First-principles data

(001) cleavage through a layer of substitutional Ni on Mo sites in MoSi<sub>2</sub> [I4/mmm] (C11b structure, 2.44 Ni per nm² or 1 per 4 primitive cells of the plane, neutral cell, cut between atomic planes 1.33 Å apart, with Si outermost on both sides) was studied in r2SCAN meta-GGA (remark: not checked against measurements), where its change in the rigid work of separation per Ni atom (from the pure crystal's) equals -1.65 eV, its peak traction (in rigid separation) equals 32.0 GPa and its relative change in the peak traction (from the pure crystal's) equals -9.4 %.